Calculated properties

Within r2SCAN+rVV10, BaMnS₂ [Pnma, orthorhombic] is found to have a distance to the next valence band of its spin of 0.00 eV.
KEu(SO₄)F [P-1, triclinic] was studied in DFT-r2SCAN, where its distance to the next valence band of its spin equals 0.00 eV.
K3Li2AuF9 [C2/m] was studied in DFT-r2SCAN, where its distance to the next valence band of its spin equals 0.51 eV.
Within r2SCAN+U, BaCr(AsO₄)₂ [C2/m, monoclinic] is found to have a distance to the next valence band of its spin of 0.25 eV.
Within r2SCAN+U, MgV4O10 [Pm] is found to have a distance to the next valence band of its spin of 0.10 eV.
Na₃Ni₂FeO₆ [C2/m, monoclinic] was studied in r2SCAN+U, where its distance to the next valence band of its spin equals 0.04 eV.
Within r2SCAN+U+rVV10, KCaFeBr₅ [C2/c, monoclinic] is found to have a distance to the next valence band of its spin of 0.00 eV.
Within DFT-r2SCAN, Rb2PaMoO6 [I4/mmm] is found to have a distance to the next valence band of its spin of 1.87 eV.
Within r2SCAN+U, MgNi2O3 [P-3m1] is found to have a distance to the next valence band of its spin of 0.00 eV.
NaLi₂BeF₆ [C2/c, monoclinic] was studied in DFT-r2SCAN, where its distance to the next valence band of its spin equals 0.00 eV and its distance to the valence top of the other spin equals 0.03 eV.
Na₂Mn₂PdO₆ [C2/m, monoclinic] was studied in r2SCAN+U, where its distance to the next valence band of its spin equals 0.68 eV.
Within DFT-r2SCAN, Li₂YNpS₄ [P2/m, monoclinic] is found to have a distance to the next valence band of its spin of 0.01 eV.
KCo(SO₄)₂ [C2/m, monoclinic] was studied in r2SCAN+U, where its distance to the next valence band of its spin equals 0.07 eV.
Rb₂V₄O₉ [P4₂/m, tetragonal] was studied in r2SCAN+U, where its distance to the next valence band of its spin equals 0.00 eV.
K₄BiPu₃S₈ [R-3m, rhombohedral] was studied in r2SCAN+rVV10, where its distance to the next valence band of its spin equals 0.00 eV and its distance to the valence top of the other spin equals 1.42 eV.
Within r2SCAN+U, K₂TlCeCl₆ [P2₁/c, monoclinic] is found to have a distance to the next valence band of its spin of 0.00 eV and a distance to the valence top of the other spin of 1.49 eV.
Sr₂CrMoO₆ [C2/m, monoclinic] was studied in r2SCAN+U, where its distance to the next valence band of its spin equals 0.90 eV.
Within r2SCAN+rVV10, C14H28MnN6O4S2 [P-1] is found to have a distance to the next valence band of its spin of 0.18 eV and a distance to the valence top of the other spin of 1.12 eV.
NiGeIrO₆ [P-31c, trigonal] was studied in r2SCAN+U, where its distance to the next valence band of its spin equals 0.02 eV.
Within DFT-r2SCAN, Ba₃Gd₄O₉ [R32, rhombohedral] is found to have a distance to the next valence band of its spin of 0.03 eV.
Na₄AgVCl₈ [Cmmm, orthorhombic] was studied in r2SCAN+U+rVV10, where its distance to the next valence band of its spin equals 0.02 eV.
Within r2SCAN+rVV10, RbAgOsBr₆ [C2, monoclinic] is found to have a distance to the next valence band of its spin of 0.00 eV.
CsIrTeO₆ [Imma, orthorhombic] was studied in DFT-r2SCAN, where its distance to the next valence band of its spin equals 0.07 eV.
Within DFT-r2SCAN, Pd₂AuF₈ [C2/m, monoclinic] is found to have a distance to the next valence band of its spin of 0.19 eV.
Within r2SCAN+rVV10, RbPuBr6 [C2/m] is found to have a distance to the next valence band of its spin of 0.19 eV.
Within DFT-r2SCAN, Y₆TaO₁₂ [R-3, rhombohedral] is found to have a distance to the next valence band of its spin of 0.00 eV.
Within DFT-r2SCAN, CuTiF₆ (copper(II) hexafluorotitanate) [P-1, triclinic] is found to have a distance to the next valence band of its spin of 0.82 eV.
Within DFT-r2SCAN, InNpO₄ [Cmmm, orthorhombic] is found to have a distance to the next valence band of its spin of 0.56 eV.
Within r2SCAN+U, Ca₂NiRhO₆ [C2/m, monoclinic] is found to have a distance to the next valence band of its spin of 0.00 eV.
Within DFT-r2SCAN, Cu₆OF₁₁ [P1, triclinic] is found to have a distance to the next valence band of its spin of 0.04 eV.
Li₃Ti₂V₂O₈ [C2/m, monoclinic] was studied in r2SCAN+U, where its distance to the next valence band of its spin equals 0.21 eV.
KCu₇CdO₂(SeO₃)₂Cl₉ [C2/m, monoclinic] was studied in DFT-r2SCAN, where its distance to the next valence band of its spin equals 0.02 eV.